DFT results

With r2SCAN meta-GGA, we obtain for Zr₅Si₄ [#92] (at 300 K) a size of cubic forces relative to harmonic forces in per cent for classical thermal motion of 12, a four-phonon share of heat-carrying phonon scattering in per cent of 3 and a coherence contribution to lattice thermal conductivity in percent of 3.
With r2SCAN meta-GGA, we obtain for Cu₈O₇ [#8] (at 300 K) a size of cubic forces relative to harmonic forces in per cent for classical thermal motion of 20, a four-phonon share of heat-carrying phonon scattering in per cent of 13 and a coherence contribution to lattice thermal conductivity in percent of 4.
With r²SCAN+U, we obtain for alpha-nickel(II) pyrophosphate (at 300 K) a size of cubic forces relative to harmonic forces in per cent for classical thermal motion of 13, a four-phonon share of heat-carrying phonon scattering in per cent of 9 and a coherence contribution to lattice thermal conductivity in percent of 10.
With r²SCAN+rVV10, we obtain for Sr2ZnBiN [P21/m] (at 600 K) a size of cubic forces relative to harmonic forces in per cent for classical thermal motion of 28, a four-phonon share of heat-carrying phonon scattering in per cent of 12 and a coherence contribution to lattice thermal conductivity in percent of 12.
With r²SCAN+rVV10, we obtain for Na2MnGe2Se6 [I4/mcm] (at 300 K) a size of cubic forces relative to harmonic forces in per cent for classical thermal motion of 20, a four-phonon share of heat-carrying phonon scattering in per cent of 25 and a coherence contribution to lattice thermal conductivity in percent of 18.
With r2SCAN meta-GGA, we obtain for BaY₂Si₂O₇F₂ [#2] (at 600 K) a size of cubic forces relative to harmonic forces in per cent for classical thermal motion of 20, a four-phonon share of heat-carrying phonon scattering in per cent of 12 and a coherence contribution to lattice thermal conductivity in percent of 32.
Calculations on MgCdSi₂P₄ [#82] (at 600 K) with r2SCAN meta-GGA yield a size of cubic forces relative to harmonic forces in per cent for classical thermal motion of 23, a four-phonon share of heat-carrying phonon scattering in per cent of 14 and a coherence contribution to lattice thermal conductivity in percent of 3.
Calculations on Li2BaCaP2 [P-3m1] (at 300 K) with r2SCAN meta-GGA yield a size of cubic forces relative to harmonic forces in per cent for classical thermal motion of 16, a four-phonon share of heat-carrying phonon scattering in per cent of 20 and a coherence contribution to lattice thermal conductivity in percent of 11.